Compound & Case & Theory & Remark & Result \\
\hline
amorphous organosilicate dielectric (SiCOH) averaging 0.67 methyl groups per silicon atom (simulated as Si$_{27}$C$_{18}$O$_{45}$H$_{54}$) & reaction Si-CH3 + HCl → Si-Cl + CH4 of one molecule with one Si-CH3 bond, for one representative 1.84 Å Si–C bond, attacked Si coordinated by 3 O and 1 C, leaving C by 3 H and 1 Si, at 107°, 112° and 113° to the breaking bond & transition-state theory on r2SCAN+rVV10 & not checked against measurements; the glass is a bond-switching model; no tunnelling or back reaction & log10 of the prefactor in s⁻¹ (including the zero-point term, 25 °C) 12.3; log10 of the rate constant in s⁻¹ (once the molecule is beside the bond, 400 °C) 0.4; log10 of the rate per bond in s⁻¹ (in equilibrium with the gas at 1 bar, 400 °C) -6.9; log10 of the prefactor in s⁻¹ (including the zero-point term, 400 °C) 12.4; log10 of the rate constant in s⁻¹ (once the molecule is beside the bond, 900 °C) 5.5; log10 of the rate per bond in s⁻¹ (in equilibrium with the gas at 1 bar, 900 °C) -1.4 \\
hydrogenated amorphous silicon carbonitride (SiCN:H) with 39% H (modelled as Si36N22C28H54) & reaction Si-N + NH3 → Si-NH2 + H-N of one molecule with one Si-N bond, at one 1.72 Å bond picked as typical, with the attacked Si bonded to 3 N and 1 C, and the leaving N to 1 H and 2 Si at angles of 118° and 128° to the bond & transition-state theory on r2SCAN+rVV10 & not checked against measurements; the glass is a bond-switching model; other bonds change too; the highest of 2 saddles; rough, as the saddle's unstable mode wasn't resolved; no tunnelling or back reaction & log10 of the prefactor in s⁻¹ (including the zero-point term, 900 °C) 11.3 \\
amorphous SiC:H dielectric whose H atomic fraction is 42% (represented by Si$_{40}$C$_{44}$H$_{60}$) & reaction Si-Si + HF → Si-F + H-Si of one molecule with one Si-Si bond, attack at Si bearing 3 C and 1 Si, leaving Si bearing 3 C and 1 Si at 96°, 101° and 118° to the reacting bond, one 2.4 Å bond chosen for low transition-state energy & transition-state theory on r2SCAN+rVV10 & not checked against measurements; the glass is a bond-switching model; other bonds change too; no tunnelling or back reaction & log10 of the prefactor in s⁻¹ (including the zero-point term, 900 °C) 12.3 \\
amorphous organosilica (SiCOH) with a quarter of its siloxane linkages replaced by Si-CH$_2$-Si (represented by Si$_{32}$C$_{16}$O$_{48}$H$_{32}$) & reaction Si-O + NH3 → Si-NH2 + H-O of one molecule with one Si-O bond, scissile bond of 1.62 Å chosen to give a low-energy product, attacked Si center 4-fold coordinated by O, departing O 2-fold by Si with a bond angle of 131° & transition-state theory on r2SCAN+rVV10 & not checked against measurements; the glass is a bond-switching model; no tunnelling or back reaction & log10 of the prefactor in s⁻¹ (including the zero-point term, 25 °C) 10.7; log10 of the rate constant in s⁻¹ (once the molecule is beside the bond, 400 °C) -11.5; log10 of the rate per bond in s⁻¹ (in equilibrium with the gas at 1 bar, 400 °C) -13.8; log10 of the prefactor in s⁻¹ (including the zero-point term, 400 °C) 10.2; log10 of the rate constant in s⁻¹ (once the molecule is beside the bond, 900 °C) -2.4; log10 of the rate per bond in s⁻¹ (in equilibrium with the gas at 1 bar, 900 °C) -5.7 \\
Zn$_2$SiO$_4$ in non-crystalline form & reaction Zn-O + H2O → Zn-OH + H-O of one molecule with one Zn-O bond, one representative bond of length 1.96 Å between the attacked Zn (bound to 4 O) and the departing O (bound to 1 Si and 2 Zn, at 113° and 121° to the bond) & transition-state theory on r2SCAN+rVV10 & not checked against measurements; a learned potential made the glass; other bonds change too; no tunnelling or back reaction & log10 of the prefactor in s⁻¹ (including the zero-point term, 25 °C) 14.3; log10 of the prefactor in s⁻¹ (including the zero-point term, 400 °C) 13.7; log10 of the prefactor in s⁻¹ (including the zero-point term, 900 °C) 13.6 \\
amorphous Si2N2O & reaction Si-O + HF → Si-F + H-O of one molecule with one Si-O bond, at one 1.64 Å bond picked as typical, with the attacked Si bonded to 1 O and 3 N, and the leaving O to 2 Si at an angle of 114° to the bond & transition-state theory on r2SCAN+rVV10 & not checked against measurements; a learned potential made the glass; the attacked bond doesn't fully break; no tunnelling or back reaction & log10 of the prefactor in s⁻¹ (including the zero-point term, 900 °C) 13.0 \\
HfSiO$_4$ in non-crystalline form & reaction Si-O + H2 → Si-H + H-O of one molecule with one Si-O bond, one site chosen for a low-lying TS, bond length 1.62 Å, attacked Si neighbors: 4 O, leaving O neighbors: 1 Si + 2 Hf, angles to the bond: 98°, 155° & transition-state theory on r2SCAN+rVV10 & not checked against measurements; a learned potential made the glass; other bonds change too; the attacked bond doesn't fully break; no tunnelling or back reaction & log10 of the prefactor in s⁻¹ (including the zero-point term, 25 °C) 13.0; log10 of the prefactor in s⁻¹ (including the zero-point term, 400 °C) 12.6; log10 of the prefactor in s⁻¹ (including the zero-point term, 900 °C) 12.4 \\
carbon-doped oxide (SiCOH) with one CH3 for every three Si (amorphous Si$_{30}$C$_{10}$O$_{55}$H$_{30}$ model) & reaction Si-CH3 + HCl → Si-Cl + CH4 of one molecule with one Si-CH3 bond, for one 1.84 Å Si–C bond selected for low product energy, attacked Si coordinated by 3 O and 1 C, leaving C by 3 H and 1 Si, at 111°, 111° and 111° to the breaking bond & transition-state theory on r2SCAN+rVV10 & not checked against measurements; the glass is a bond-switching model; no tunnelling or back reaction & log10 of the prefactor in s⁻¹ (including the zero-point term, 900 °C) 11.6 \\
amorphous Si$_{44}$O$_{66}$ (SiOₓ, x = 1.5) & reaction Si-O + H2O → Si-OH + H-O of one molecule with one Si-O bond, for one representative 1.6 Å Si–O bond, attacked Si coordinated by 4 O, leaving O by 2 Si, Si–O–Si angle 156° & transition-state theory on r2SCAN+rVV10 & not checked against measurements; the glass is a bond-switching model; the attacked bond doesn't fully break; a higher saddle may lie on the way; no tunnelling or back reaction & log10 of the prefactor in s⁻¹ (including the zero-point term, 900 °C) 13.5 \\
Si-rich hydrogenated amorphous silicon nitride (a-SiN:H, 13 at.% H, Si$_{52}$N$_{56}$H$_{16}$ supercell) & reaction Si-Si + H2O → Si-OH + H-Si of one molecule with one Si-Si bond, representative site, bond length 2.34 Å, first shell of attacked Si: 3 N + 1 Si, first shell of leaving Si: 2 N + 2 Si at 98°, 118°, 121° to the bond & transition-state theory on r2SCAN+rVV10 & not checked against measurements; the glass is a bond-switching model; leaves out any barrier to the bond's final parting; no tunnelling or back reaction & log10 of the prefactor in s⁻¹ (including the zero-point term, 25 °C) 15.5; log10 of the rate constant in s⁻¹ (once the molecule is beside the bond, 400 °C) 6.6; log10 of the rate per bond in s⁻¹ (in equilibrium with the gas at 1 bar, 400 °C) -7.0; log10 of the prefactor in s⁻¹ (including the zero-point term, 400 °C) 14.0; log10 of the rate constant in s⁻¹ (once the molecule is beside the bond, 900 °C) 9.3; log10 of the rate per bond in s⁻¹ (in equilibrium with the gas at 1 bar, 900 °C) -1.8 \\
GeO$_2$ in non-crystalline form & reaction Ge-O + HF → Ge-F + H-O of one molecule with one Ge-O bond, scissile bond of 1.77 Å chosen to give a low-energy product, attacked Ge center 4-fold coordinated by O, departing O 2-fold by Ge with a bond angle of 114° & transition-state theory on r2SCAN+rVV10 & not checked against measurements; a learned potential made the glass; no tunnelling or back reaction & log10 of the prefactor in s⁻¹ (including the zero-point term, 25 °C) 13.6; log10 of the rate constant in s⁻¹ (once the molecule is beside the bond, 400 °C) 9.8; log10 of the rate per bond in s⁻¹ (in equilibrium with the gas at 1 bar, 400 °C) 5.1; log10 of the prefactor in s⁻¹ (including the zero-point term, 400 °C) 13.4; log10 of the rate constant in s⁻¹ (once the molecule is beside the bond, 900 °C) 11.3; log10 of the rate per bond in s⁻¹ (in equilibrium with the gas at 1 bar, 900 °C) 5.3 \\
Si$_{28}$B$_6$P$_4$O$_{75}$ glass (a borophosphosilicate with Si, B and P in the atomic proportions 14:3:2) & reaction B-O + HF → B-F + H-O of one molecule with one B-O bond, for one 1.35 Å bond taken as typical, with O (linking 1 B and 1 Si at 142°) displaced from the attacked B (3-fold coordinated by O) & transition-state theory on r2SCAN+rVV10 & not checked against measurements; the glass is a bond-switching model; the highest of 2 saddles; no tunnelling or back reaction & log10 of the prefactor in s⁻¹ (including the zero-point term, 900 °C) 12.1 \\
amorphous SiOCN with 11% H (modelled as Si40O40N18C10H14) & reaction Si-O + HF → Si-F + H-O of one molecule with one Si-O bond, at one 1.64 Å bond picked for a low product, with the attacked Si bonded to 3 O and 1 C, and the leaving O to 2 Si at an angle of 144° to the bond & transition-state theory on r2SCAN+rVV10 & not checked against measurements; the glass is a bond-switching model; no tunnelling or back reaction & log10 of the prefactor in s⁻¹ (including the zero-point term, 25 °C) 13.9; log10 of the rate constant in s⁻¹ (once the molecule is beside the bond, 400 °C) 9.5; log10 of the rate per bond in s⁻¹ (in equilibrium with the gas at 1 bar, 400 °C) -1.0; log10 of the prefactor in s⁻¹ (including the zero-point term, 400 °C) 13.3; log10 of the rate constant in s⁻¹ (once the molecule is beside the bond, 900 °C) 11.0; log10 of the rate per bond in s⁻¹ (in equilibrium with the gas at 1 bar, 900 °C) 1.7 \\
SiO$_2$ in non-crystalline form & reaction Si-O + H2S → Si-SH + H-O of one molecule with one Si-O bond, for one representative 1.62 Å Si–O bond, attacked Si coordinated by 4 O, leaving O by 2 Si, Si–O–Si angle 142° & transition-state theory on r2SCAN+rVV10 & not checked against measurements; a learned potential made the glass; no tunnelling or back reaction & log10 of the prefactor in s⁻¹ (including the zero-point term, 25 °C) 12.7; log10 of the rate constant in s⁻¹ (once the molecule is beside the bond, 400 °C) -5.6; log10 of the rate per bond in s⁻¹ (in equilibrium with the gas at 1 bar, 400 °C) -10.6; log10 of the prefactor in s⁻¹ (including the zero-point term, 400 °C) 12.1; log10 of the rate constant in s⁻¹ (once the molecule is beside the bond, 900 °C) 1.8; log10 of the rate per bond in s⁻¹ (in equilibrium with the gas at 1 bar, 900 °C) -3.8 \\
amorphous GeS2 & reaction S-S + HF → S-F + H-S of one molecule with one S-S bond, at one 2.05 Å bond picked for a low transition state and as typical, with the attacked S bonded to 1 S and 1 Ge, and the leaving S to 1 S and 1 Ge at an angle of 100° to the bond & transition-state theory on r2SCAN+rVV10 & not checked against measurements; a learned potential made the glass; other bonds change too; the highest of 2 saddles; a higher saddle may lie on the way; no tunnelling or back reaction & log10 of the prefactor in s⁻¹ (including the zero-point term, 900 °C) 12.3 \\
SiBCN glass (H atomic fraction 8%, model stoichiometry Si$_{28}$B$_{24}$N$_{54}$C$_8$H$_{10}$) & reaction Si-C + NH3 → Si-NH2 + H-C of one molecule with one Si-C bond, scission of one 1.93 Å bond chosen for its low-lying transition state, with 3 N and 1 C around the attacked silicon and 2 B and 2 Si around the leaving carbon, whose other bonds lie 95°, 112° and 129° from it & transition-state theory on r2SCAN+rVV10 & not checked against measurements; the glass is a bond-switching model; no tunnelling or back reaction & log10 of the prefactor in s⁻¹ (including the zero-point term, 25 °C) 13.9; log10 of the prefactor in s⁻¹ (including the zero-point term, 400 °C) 13.2; log10 of the prefactor in s⁻¹ (including the zero-point term, 900 °C) 13.0 \\
B-doped silica glass with B/Si = 4/15 (simulated as Si$_{30}$B$_8$O$_{72}$) & reaction B-O + NH3 → B-NH2 + H-O of one molecule with one B-O bond, scissile bond of 1.37 Å chosen to give a low-energy product, attacked B center 3-fold coordinated by O, departing O 2-fold by B with a bond angle of 130° & transition-state theory on r2SCAN+rVV10 & not checked against measurements; the glass is a bond-switching model; no tunnelling or back reaction & log10 of the prefactor in s⁻¹ (including the zero-point term, 900 °C) 13.5 \\
7 at.% F-doped silica glass (SiOF) modeled as Si$_{36}$F$_8$O$_{68}$ & reaction Si-F + NH3 → Si-NH2 + HF of one molecule with one Si-F bond, at one typical bond of length 1.58 Å, where the Si under attack is bound to F at 1.58 Å and three O at 1.61, 1.61 and 1.61 Å, and the departing F to 1 Si & transition-state theory on r2SCAN+rVV10 & not checked against measurements; the glass is a bond-switching model; no tunnelling or back reaction & log10 of the prefactor in s⁻¹ (including the zero-point term, 25 °C) 14.3; log10 of the rate constant in s⁻¹ (once the molecule is beside the bond, 400 °C) 3.4; log10 of the rate per bond in s⁻¹ (in equilibrium with the gas at 1 bar, 400 °C) -0.8; log10 of the prefactor in s⁻¹ (including the zero-point term, 400 °C) 13.4; log10 of the rate constant in s⁻¹ (once the molecule is beside the bond, 900 °C) 7.4; log10 of the rate per bond in s⁻¹ (in equilibrium with the gas at 1 bar, 900 °C) 1.9 \\
hydrogenated amorphous silicon nitride (a-SiN:H, 20 at.% H, Si$_{44}$N$_{62}$H$_{26}$ supercell) & reaction Si-N + NH3 → Si-NH2 + H-N of one molecule with one Si-N bond, for a single 1.78 Å bond selected for its low transition-state energy, attacked Si coordinated by 1 H and 3 N, leaving N by 3 Si at 107° and 120° to that bond & transition-state theory on r2SCAN+rVV10 & not checked against measurements; the glass is a bond-switching model; rough, as the saddle's unstable mode wasn't resolved; no tunnelling or back reaction & log10 of the prefactor in s⁻¹ (including the zero-point term, 900 °C) 12.8 \\
amorphous Si-O-C network in which 9% of the atoms are C and none are H (model stoichiometry Si$_{42}$C$_{10}$O$_{64}$) & reaction Si-O + NH3 → Si-NH2 + H-O of one molecule with one Si-O bond, for one representative 1.61 Å Si–O bond, attacked Si coordinated by 4 O, leaving O by 2 Si, Si–O–Si angle 129° & transition-state theory on r2SCAN+rVV10 & not checked against measurements; the glass is a bond-switching model; the attacked bond doesn't fully break; no tunnelling or back reaction & log10 of the prefactor in s⁻¹ (including the zero-point term, 900 °C) 10.7 \\
amorphous SiO2 with one OH group to six Si (modelled as Si36O75H6) & reaction Si-O + NH3 → Si-NH2 + H-O of one molecule with one Si-O bond, at one 1.64 Å bond picked for a low transition state, with the attacked Si bonded to 4 O, and the leaving O to 2 Si at an angle of 120° to the bond & transition-state theory on r2SCAN+rVV10 & not checked against measurements; the glass is a bond-switching model; no tunnelling or back reaction & log10 of the prefactor in s⁻¹ (including the zero-point term, 900 °C) 13.1 \\